Calculated properties

Co2PtPd (space group Pmmm) (-0.75% biaxial strain in the (001) plane) was studied in PET-OMat-S (machine-learned potential), where its volume equals 13.2 Å³ per atom.